crystal; space group; functional; result
Zr6SiBi2; P-62m; r2SCAN; "Zr 4d orbital occupancy per atom 3.2; zirconium 4d band centre (filled states only, Fermi level at zero) -1.98 eV; Si 3p orbital occupancy per atom 3.0; silicon 3p band centre (filled states only, Fermi level at zero) -3.24 eV; Bi 6s orbital occupancy per atom 1.6; bismuth 6s band centre (filled states only, Fermi level at zero) -12.10 eV"
Mg2Ag7Zn2; Imm2; r2SCAN; "Ag 4d orbital occupancy per atom 9.9; silver 4d band centre (filled states only, Fermi level at zero) -5.12 eV; Zn 3d orbital occupancy per atom 10; zinc 3d band centre (filled states only, Fermi level at zero) -7.66 eV"
Sc3Ga4Al2; C2/m; r2SCAN; "Al 3p orbital occupancy per atom 2.2; aluminum 3p band centre (filled states only, Fermi level at zero) -3.72 eV"
PbSCl; C2/m; r²SCAN+rVV10; "Pb 6s orbital occupancy per atom 2.0; occupied Pb 6s band center relative to the valence band maximum -7.35 eV; Pb 6p orbital occupancy per atom 1.4; S 3p orbital occupancy per atom 4.4; occupied S 3p band center relative to the valence band maximum -3.32 eV; Cl 3p orbital occupancy per atom 5.5"
TiNbVMo; F-43m; r2SCAN; "Mo 4d orbital occupancy per atom 5.4; molybdenum 4d band centre (filled states only, Fermi level at zero) -1.79 eV"
Sc6GeSe2S3; C2/m; r2SCAN; "Sc 3d orbital occupancy per atom 1.9; scandium 3d band centre (filled states only, Fermi level at zero) -3.32 eV; Ge 4s orbital occupancy per atom 1.4; germanium 4s band centre (filled states only, Fermi level at zero) -9.04 eV; Ge 4p orbital occupancy per atom 3.4; germanium 4p band centre (filled states only, Fermi level at zero) -2.36 eV"
Ba4IrAg; C2/c; r2SCAN; "Ba 5p orbital occupancy per atom 6.0; barium 5p band centre (filled states only, Fermi level at zero) -14.23 eV; Ir 5d orbital occupancy per atom 8.8; iridium 5d band centre (filled states only, Fermi level at zero) -1.79 eV; Ag 4d orbital occupancy per atom 9.9; silver 4d band centre (filled states only, Fermi level at zero) -5.03 eV"
Ba4Se2BrCl; P2/m; r²SCAN+rVV10; "Cl 3p orbital occupancy per atom 5.8; chlorine 3p band centre (filled states only, Fermi level at zero) -6.74 eV"
Ca2YPaSb4; P2/m; r²SCAN+rVV10; "Sb 5p orbital occupancy per atom 4.1; occupied Sb 5p band center relative to the valence band maximum -1.71 eV"
CdIn6Br8; R-3; r²SCAN+rVV10; "Cd 4d orbital occupancy per atom 10; occupied Cd 4d band center relative to the valence band maximum -8.19 eV; In 5s orbital occupancy per atom 1.9; occupied In 5s band center relative to the valence band maximum -2.45 eV; In 5p orbital occupancy per atom 0.9; Br 4p orbital occupancy per atom 5.4"
NaTl2InCl4; P2/m; r²SCAN+rVV10; "Tl 6s orbital occupancy per atom 1.9; occupied Tl 6s band center relative to the valence band maximum -4.79 eV; Tl 6p orbital occupancy per atom 0.8; In 5s orbital occupancy per atom 1.9; occupied In 5s band center relative to the valence band maximum -2.65 eV; In 5p orbital occupancy per atom 0.8"
CrAs; P63/mmc; r2SCAN; "Cr 3d orbital occupancy per atom 4.9; chromium 3d band centre (filled states only, Fermi level at zero) -2.88 eV; As 4s orbital occupancy per atom 1.6; arsenic 4s band centre (filled states only, Fermi level at zero) -11.75 eV; As 4p orbital occupancy per atom 3.8; arsenic 4p band centre (filled states only, Fermi level at zero) -3.82 eV"